{"compound": "Sr5W2N7", "space_group": "P-1", "method": "r2SCAN", "electron effective mass at 14° from the normal to the bc plane [m₀]": 1.3, "conduction-band effective mass at 19° to the b direction [m₀]": 1.8, "electron m* at 18° relative to [01−1] [m₀]": 2.5}
{"compound": "orthorhombic In2RuY6", "space_group": "No. 25", "method": "r2SCAN", "number of electrons in occupied 5p states per In atom": 2.6, "occupied In 5p band centre relative to EF [eV]": -1.55}
{"compound": "monoclinic PtV3N", "space_group": "No. 12", "method": "r2SCAN", "average volume per atom [A^3/atom]": 11.9}
{"compound": "hexagonal Rh3ScB4", "space_group": "No. 176", "method": "r2SCAN", "average volume per atom [A^3/atom]": 10.5}